Calculated properties

| compound | symmetry | method | result |
|---|---|---|---|
| rhombohedral Na₂Hf(BO₃)₂ | R-3, no. 148 | DFT-r2SCAN | Bader partial charge averaged over Na sites 0.89 e; Bader partial charge averaged over Hf sites 2.78 e; Bader partial charge averaged over B sites 2.42 e; Bader partial charge averaged over O sites -1.57 e |
| hexagonal ordered Hf₀.₅Zr₀.₅ | P-6m2, no. 187 | DFT-r2SCAN | Bader partial charge averaged over Hf sites -0.24 e; Bader partial charge averaged over Zr sites 0.28 e |
| tetragonal RbNa₂NbO₄ | I-42m, no. 121 | DFT-r2SCAN | Bader partial charge averaged over Rb sites 0.84 e; Bader partial charge averaged over Na sites 0.88 e; Bader partial charge averaged over Nb sites 2.63 e; Bader partial charge averaged over O sites -1.31 e |
| tetragonal Li₂HfZrIr₂Ge₂ | P-4m2, no. 115 | DFT-r2SCAN | Bader partial charge averaged over Li sites 0.84 e; Bader partial charge averaged over Hf sites 1.56 e; Bader partial charge averaged over Zr sites 1.52 e; Bader partial charge averaged over Ir sites -1.96 e; Bader partial charge averaged over Ge sites -0.42 e |
| orthorhombic SrYPdSe₃ | Cmcm, no. 63 | DFT-r2SCAN | Bader partial charge averaged over Sr sites 1.52 e; Bader partial charge averaged over Y sites 1.93 e; Bader partial charge averaged over Pd sites -0.15 e; Bader partial charge averaged over Se sites -1.10 e |
| rhombohedral MgSiB | R3m, no. 160 | DFT-r2SCAN | Bader partial charge averaged over Mg sites 1.62 e; Bader partial charge averaged over Si sites 1.06 e; Bader partial charge averaged over B sites -2.69 e |
| cubic Ti₃CuC | Pm-3m, no. 221 | DFT-r2SCAN | Bader partial charge averaged over Ti sites 1.37 e; Bader partial charge averaged over Cu sites -1.75 e; Bader partial charge averaged over C sites -2.37 e |
| tetragonal NiIrO₄ | I4₁md, no. 109 | r²SCAN+U | Bader partial charge averaged over Ni sites 1.47 e; Bader partial charge averaged over Ir sites 2.16 e; Bader partial charge averaged over O sites -0.91 e |
| CaPt2Au4 | I4/mmm | DFT-r2SCAN | Bader partial charge averaged over Ca sites 1.50 e; Bader partial charge averaged over Pt sites -0.21 e; Bader partial charge averaged over Au sites -0.27 e |
| rhombohedral MgPt₆Zn₈ | R-3, no. 148 | DFT-r2SCAN | Bader partial charge averaged over Mg sites 1.62 e; Bader partial charge averaged over Pt sites -1.02 e; Bader partial charge averaged over Zn sites 0.56 e |
| monoclinic Rb₂YAcSe₄ | P2/m, no. 10 | r²SCAN+rVV10 | Bader partial charge averaged over Rb sites 0.79 e; Bader partial charge averaged over Y sites 1.99 e; Bader partial charge averaged over Ac sites 1.99 e; Bader partial charge averaged over Se sites -1.39 e |
| Li4Sc3NpTe8 | R-3m | r²SCAN+rVV10 | Bader partial charge averaged over Li sites 0.90 e; Bader partial charge averaged over Sc sites 1.71 e; Bader partial charge averaged over Np sites 1.63 e; Bader partial charge averaged over Te sites -1.30 e |
| sarabauite CaSb₁₀O₁₀S₆ | - | DFT-r2SCAN | Bader partial charge averaged over Ca sites 1.66 e; Bader partial charge averaged over Sb sites 1.69 e; Bader partial charge averaged over O sites -1.31 e; Bader partial charge averaged over S sites -0.91 e |
| triclinic RbCu₂HgCl₆ | P-1, no. 2 | r²SCAN+U+rVV10 | Bader partial charge averaged over Rb sites 0.88 e; Bader partial charge averaged over Cu sites 0.82 e; Bader partial charge averaged over Hg sites 0.87 e; Bader partial charge averaged over Cl sites -0.56 e |
| tetragonal Y₂CuAl | P4/mmm, no. 123 | DFT-r2SCAN | Bader partial charge averaged over Y sites 1.45 e; Bader partial charge averaged over Cu sites -1.47 e; Bader partial charge averaged over Al sites -1.43 e |
| trigonal Rb₃AgMg₂Cl₈ | P-3m1, no. 164 | r²SCAN+rVV10 | Bader partial charge averaged over Rb sites 0.89 e; Bader partial charge averaged over Ag sites 0.64 e; Bader partial charge averaged over Mg sites 1.71 e; Bader partial charge averaged over Cl sites -0.84 e |
| orthorhombic CaSbF₅ | Pbcm, no. 57 | DFT-r2SCAN | Bader partial charge averaged over Ca sites 1.73 e; Bader partial charge averaged over Sb sites 2.24 e; Bader partial charge averaged over F sites -0.79 e |
| orthorhombic SrRuGa₄ | Pmma, no. 51 | DFT-r2SCAN | Bader partial charge averaged over Sr sites 1.34 e; Bader partial charge averaged over Ru sites -1.01 e; Bader partial charge averaged over Ga sites -0.08 e |
| rhombohedral GdAg₃Te₃ | R-3, no. 148 | r²SCAN+rVV10 | Bader partial charge averaged over Ag sites 0.14 e; Bader partial charge averaged over Gd sites 1.72 e; Bader partial charge averaged over Te sites -0.72 e |
| orthorhombic Hf₆Zn₅Al | Immm, no. 71 | DFT-r2SCAN | Bader partial charge averaged over Hf sites 0.98 e; Bader partial charge averaged over Zn sites -1.00 e; Bader partial charge averaged over Al sites -0.91 e |
| Sr2Cu2NpS5 | C2/m | DFT-r2SCAN | Bader partial charge averaged over Sr sites 1.55 e; Bader partial charge averaged over Cu sites 0.47 e; Bader partial charge averaged over Np sites 1.95 e; Bader partial charge averaged over S sites -1.20 e |
| monoclinic Ba₆SbTe₂I₃ | C2/m, no. 12 | r²SCAN+rVV10 | Bader partial charge averaged over Ba sites 1.29 e; Bader partial charge averaged over Sb sites -1.93 e; Bader partial charge averaged over Te sites -1.51 e; Bader partial charge averaged over I sites -0.93 e |
| cubic RuRhP | F-43m, no. 216 | DFT-r2SCAN | Bader partial charge averaged over Ru sites 0.14 e; Bader partial charge averaged over Rh sites -0.10 e; Bader partial charge averaged over P sites -0.04 e |
| tetragonal Nb₂MoFe | P4/mmm, no. 123 | DFT-r2SCAN | Bader partial charge averaged over Nb sites 0.65 e; Bader partial charge averaged over Mo sites -0.60 e; Bader partial charge averaged over Fe sites -0.70 e |
| monoclinic K₂PbCeBr₈ | P2/m, no. 10 | r²SCAN+rVV10 | Bader partial charge averaged over K sites 0.85 e; Bader partial charge averaged over Pb sites 1.24 e; Bader partial charge averaged over Ce sites 2.06 e; Bader partial charge averaged over Br sites -0.62 e |
| BaAg2In9 | P6/mmm | DFT-r2SCAN | Bader partial charge averaged over Ba sites 1.27 e; Bader partial charge averaged over Ag sites -0.52 e; Bader partial charge averaged over In sites -0.03 e |
| triclinic C₂₅H₂₅BrO₅ | P1, no. 1 | r²SCAN+rVV10 | Bader partial charge averaged over C sites 0.19 e; Bader partial charge averaged over H sites 0.06 e; Bader partial charge averaged over O sites -1.19 e; Bader partial charge averaged over Br sites -0.10 e |
| SrAgBiS3 | P21/m | r²SCAN+rVV10 | Bader partial charge averaged over Ag sites 0.26 e; Bader partial charge averaged over Sr sites 1.55 e; Bader partial charge averaged over Bi sites 1.38 e; Bader partial charge averaged over S sites -1.06 e |
| Rb2CaCl3F | Immm | r²SCAN+rVV10 | Bader partial charge averaged over Rb sites 0.87 e; Bader partial charge averaged over Ca sites 1.61 e; Bader partial charge averaged over Cl sites -0.83 e; Bader partial charge averaged over F sites -0.85 e |
| orthorhombic CuNiPtS₄ | Imma, no. 74 | DFT-r2SCAN | Bader partial charge averaged over Cu sites 0.60 e; Bader partial charge averaged over Ni sites 0.81 e; Bader partial charge averaged over Pt sites 0.55 e; Bader partial charge averaged over S sites -0.49 e |
| monoclinic MgPd₄Bi | C2/m, no. 12 | DFT-r2SCAN | Bader partial charge averaged over Mg sites 1.61 e; Bader partial charge averaged over Pd sites -0.49 e; Bader partial charge averaged over Bi sites 0.36 e |
| LuNbB4 | P6/mmm | DFT-r2SCAN | Bader partial charge averaged over Lu sites 1.48 e; Bader partial charge averaged over Nb sites 1.48 e; Bader partial charge averaged over B sites -0.74 e |